KMo₄Se₂S₆ [P1̄, #2]; r2SCAN; ρ 4.26 g/cc; energy relative to competing phases 51 meV atom⁻¹; cohesive energy per atom 4.48 eV atom⁻¹; electronic density of states at the Fermi level N(E_F) 0.18 per eV per atom